NaCaAsO4 (space group #62), under biaxial strain of +4.5% in the (001) plane
functional: PET-OMat-S (machine-learned potential)
lowest optical phonon frequency at Γ (imaginary shown as negative): 72.58 1/cm

Zr2SnTiO8 (space group #121)
functional: rigid-ion Morse (force field)
lowest optical phonon frequency at Γ (imaginary shown as negative): -65.31 1/cm

ZrNbN2 (space group #187), +1.5% [11-20] uniaxial strain
functional: DFT-PBE
lowest optical phonon frequency at Γ (imaginary shown as negative): 147.1 1/cm

La2CuIn (space group #123)
functional: MACE-MPA-0 (machine-learned potential)
lowest optical phonon frequency at Γ (imaginary shown as negative): 56.62 1/cm

FeAu2Ni (space group #123)
functional: EAM (force field)
remark: not the ground state
lowest optical phonon frequency at Γ (imaginary shown as negative): 86.73 1/cm

GaTe, two-dimensional structure, biaxially strained in plane by -0.75%
functional: DFT-PBE
lowest optical phonon frequency at Γ (imaginary shown as negative): 43.36 1/cm

Cs2ClBr (space group Fm-3m)
functional: DFT-PBEsol
lowest optical phonon frequency at Γ (imaginary shown as negative): 59.17 1/cm
⟨ε∞⟩: 3.068
n_avg (long-wavelength limit, mean over directions): 1.752
birefringence n∥ − n⊥ relative to the optic axis: 0.000

cubic perovskite PbSnO3
functional: DFT-PBEsol
lowest optical phonon frequency at Γ (imaginary shown as negative): -115.0 1/cm

GaSb (space group P4/mmm)
functional: PET-OMAD-S (machine-learned potential)
lowest optical phonon frequency at Γ (imaginary shown as negative): 46.20 1/cm

Sc2Ti2O7 (space group C2/m), +0.75% uniaxial strain along [100]
functional: DFT-PBEsol
lowest optical phonon frequency at Γ (imaginary shown as negative): 97.16 1/cm
⟨ε∞⟩: 4.675
n_avg (long-wavelength limit, mean over directions): 2.162

MnHfO3 (space group #148)
functional: SevenNet-l3i5 (machine-learned potential)
lowest optical phonon frequency at Γ (imaginary shown as negative): 105.0 1/cm

Hg5S4Se (space group Cm)
functional: PET-OMat-S (machine-learned potential)
lowest optical phonon frequency at Γ (imaginary shown as negative): 25.12 1/cm